Computed values

Q: What does r2SCAN+rVV10 give for one gold atom on an unsupported 1H-phase MoSe2 monolayer with one selenium vacancy on the upper side (at the first-order saddle point of the penetration path)?
A: The deformation energy of the sheet is 5.41 eV.

Task: estimate the r2SCAN+rVV10 result for one Pd atom on free-standing monolayer h-BN with a single B vacancy whose 3 rim atoms are replaced by O (at the transition state for passing through).
Answer: deformation energy of the sheet 5.27 eV

Task: estimate the r2SCAN+rVV10 result for single Ti atom on suspended single-layer 1T-HfS2 with one V_S in the top face (at the first-order saddle point of the penetration path).
Answer: deformation energy of the sheet 4.06 eV

Q: What does r2SCAN+rVV10 give for a single Ru adatom on suspended single-layer 1H-MoS2 containing one S vacancy in its upper face, at 6% biaxial tension (at the first-order saddle point of the penetration path)?
A: The deformation energy of the sheet is 1.99 eV.

Q: What does r2SCAN+rVV10 give for single tin adatom on suspended monolayer ZrS2 (1T polytype) without defects (at the first-order saddle point of the penetration path)?
A: The deformation energy of the sheet is 4.28 eV.

Q: What does r2SCAN+rVV10 give for one Na atom on free-standing monolayer 1H-MoS2 with one S vacancy in the upper face, at 4% biaxial tension (at the transition state for passing through)?
A: The deformation energy of the sheet is 3.75 eV.

Q: What does rev-vdW-DF2 give for one lead atom on an unsupported 1H-phase NbS2 monolayer with one sulfur vacancy on the upper side (at the first-order saddle point of the penetration path)?
A: The deformation energy of the sheet is 5.37 eV.

Q: What does r2SCAN+rVV10 give for one Rh atom on free-standing monolayer h-BN with a six-atom hole (one ring) whose 6 rim atoms each carry one H (at the transition state for passing through)?
A: The deformation energy of the sheet is 0.33 eV.

Task: estimate the r2SCAN+rVV10 result for single Ag atom on suspended pristine single-layer h-BN, 6% biaxial tension applied (at the first-order saddle point of the penetration path).
Answer: deformation energy of the sheet 8.69 eV

Task: estimate the r2SCAN+rVV10 result for single Cr atom on suspended single-layer 1T-HfSe2 with one V_Se in the top face (at the first-order saddle point of the penetration path).
Answer: deformation energy of the sheet 0.35 eV

Task: estimate the r2SCAN+rVV10 result for one copper atom on an unsupported 1H-WS2 monolayer with two neighbouring sulfur vacancies on the upper side (at the first-order saddle point of the penetration path).
Answer: deformation energy of the sheet 5.08 eV

Q: What does r2SCAN+rVV10 give for one Mo atom on free-standing monolayer 1T-PtS2 with two S vacancies, one in each face and as close as they can be (at the transition state for passing through)?
A: The deformation energy of the sheet is 3.72 eV.

Task: estimate the r2SCAN+rVV10 result for Co adatom on free-standing O-doped 1H-MoSe2 monolayer (one upper-face Se replaced by O) (at the first-order saddle point of the penetration path).
Answer: deformation energy of the sheet 2.82 eV

Q: What does r2SCAN+rVV10 give for isolated Mg atom on a suspended pristine GaS monolayer (at the first-order saddle point of the penetration path)?
A: The deformation energy of the sheet is 2.86 eV.

Task: estimate the r2SCAN+rVV10 result for one Ga atom on free-standing monolayer h-BN with a six-atom hole (one ring) whose 6 rim atoms each carry one H (at the transition state for passing through).
Answer: deformation energy of the sheet 1.07 eV

Task: estimate the r2SCAN+rVV10 result for Ag adatom on free-standing O-doped 1H-MoSe2 monolayer (one upper-face Se replaced by O) (at the first-order saddle point of the penetration path).
Answer: deformation energy of the sheet 5.62 eV

Q: What does r2SCAN+rVV10 give for lone Cu atom on a substrate-free pristine hexagonal bilayer SiO2 membrane (at the first-order saddle point of the penetration path)?
A: The deformation energy of the sheet is 0.04 eV.

Task: estimate the r2SCAN+rVV10 result for one Ni atom on free-standing pristine monolayer 1H-MoS2, at 2% biaxial tension (at the first-order saddle point of the penetration path).
Answer: deformation energy of the sheet 2.77 eV

Q: What does r2SCAN+rVV10 give for a single Sb adatom on suspended single-layer 1H-MoS2 in which one vertical S pair is replaced by O (at the first-order saddle point of the penetration path) (remark: the saddle is unconfirmed)?
A: The deformation energy of the sheet is 7.89 eV.

Task: estimate the r2SCAN+rVV10 result for single tantalum adatom on suspended monolayer PtS2 (1T polytype) without defects (at the first-order saddle point of the penetration path).
Answer: deformation energy of the sheet 7.93 eV

Q: What does r2SCAN+rVV10 give for one Cu atom on free-standing pristine monolayer InSe (at the transition state for passing through)?
A: The deformation energy of the sheet is 0.58 eV.

Q: What does r2SCAN+rVV10 give for single K atom on freestanding 1T-ZrS2 monolayer with two S vacancies at nearest sites on opposite faces (at the first-order saddle point of the penetration path)?
A: The deformation energy of the sheet is 2.02 eV.

Task: estimate the r2SCAN+rVV10 result for one Ir atom on free-standing pristine monolayer 1H-MoS2, at 4% biaxial tension (at the first-order saddle point of the penetration path).
Answer: deformation energy of the sheet 5.86 eV

Q: What does r2SCAN+rVV10 give for a lone Xe atom on a substrate-free pristine SiO2 bilayer with a hexagonal lattice (at the TS for diffusion through the layer)?
A: The sheet deformation energy is 0.77 eV and the total magnetic moment μ_tot (spin contribution) is 0.00 Bohr magnetons.

Q: What does r2SCAN+rVV10 give for one K atom on suspended single-layer 1H-WS2 with a vacancy cluster of one W plus three nearest-neighbour S atoms, cut from the top face (at the first-order saddle point of the penetration path)?
A: The deformation energy of the sheet is 2.32 eV.

Q: What does r2SCAN+rVV10 give for Cu adatom on free-standing O-doped 1H-WSe2 monolayer (one upper-face Se replaced by O) (at the first-order saddle point of the penetration path)?
A: The deformation energy of the sheet is 5.32 eV.

Q: What does r2SCAN+rVV10 give for single molybdenum adatom on suspended monolayer HfS2 (1T polytype) without defects (at the first-order saddle point of the penetration path)?
A: The deformation energy of the sheet is 4.50 eV.

Task: estimate the r2SCAN+rVV10 result for one cobalt atom on an unsupported, defect-free monolayer of 1H-MoTe2 (at the first-order saddle point of the penetration path).
Answer: deformation energy of the sheet 3.16 eV

Q: What does rev-vdW-DF2 give for one yttrium atom on an unsupported, defect-free monolayer of 1H-TaS2 (at the first-order saddle point of the penetration path)?
A: The deformation energy of the sheet is 6.27 eV.

Task: estimate the r2SCAN+rVV10 result for one gallium atom on an unsupported 1H-phase MoSe2 monolayer with one selenium vacancy on the upper side (at the first-order saddle point of the penetration path).
Answer: deformation energy of the sheet 5.14 eV

Q: What does r2SCAN+rVV10 give for one zirconium atom on an unsupported, defect-free monolayer of 1H-WS2 (at the first-order saddle point of the penetration path)?
A: The deformation energy of the sheet is 8.95 eV.

Q: What does r2SCAN+rVV10 give for one Ni atom on free-standing pristine monolayer h-BN, at 6% biaxial tension (at the transition state for passing through)?
A: The deformation energy of the sheet is 4.21 eV.